Computed values

Ta(CH3)3Cl2 on CH3CH(CH2)CH3-covered, Al-terminated Al3Ta(110) (CH3CH(CH2)CH3 coverage 3.6 nm⁻²), A = 1.4 nm²; RPBE//rev-vdW-DF2 (remark: the same calculation in rev-vdW-DF2 missed its lab check on clean surfaces; it binds differently on the clean surface); shift in adsorption energy vs. the clean surface (positive if weaker) 0.48 eV
the reaction Si(CH3)(N(CH3)2)* → SiN(CH3)2* + CH3* on W(110); RPBE//rev-vdW-DF2 (remark: not checked against measurements); surface reaction energy ΔE, each adsorbate in its own cell -0.42 eV
gas-phase conversion of ZrClI3 to ZrI4 via protonolysis by HI with release of HCl; transition-state theory with Eckart tunneling on ωB97M-V//ωB97X-D3(BJ) (remark: this method missed its lab check on rates); log10(k∞/k_coll) at 100 °C -10.4; log10(k∞/k_coll) at 200 °C -9.0; log10(k∞/k_coll) at 300 °C -8.1; log10(k∞/k_coll) at 400 °C -7.5
thermal ALD of ScSi on Sc/Si-terminated ScSi(010) (axes c < a < b) from ScCp3, then SiH3Cl, doses: 10 Pa for 2 s then 100 Pa for 10 s, with 5 s purges; a mean-field microkinetic model on rev-vdW-DF2 (worse than guessing on published processes) (remark: this model missed its lab check; the model has no silicide that is richer in Si; the precursor already loosens a ligand as it lands; the model has no sink for the precursor's carbon, so any that stays limits growth; no growth of ScSi; that may be false, as this functional puts deposition too far uphill); net growth per cycle (GPC) of Sc at 100 °C 0.00 atoms/nm²